Computed values

dissociation of adsorbed CH2 into adsorbed CH and an adsorbed H atom on Ni-terminated δ-Ni2Si(100) (axes b < a < c) / optB88-vdW//rev-vdW-DF2 (remark: the same calculation in rev-vdW-DF2 missed its lab check) / activation energy from the adsorbed reactant: 0.93 eV
aqueous cleavage of the Si-N bond of Si(OH)3-N(SiH3)2 (a cluster model of silicon nitride) by HO2⁻ (keeping its O-O bond), 3 additional explicit water molecules, 1 M etchant, associative mechanism / ωB97M-V/SMD//B3LYP-D4 (remark: this method missed its lab check) / E_elec(PC) rel. to isolated reactants: -82.9 kJ/mol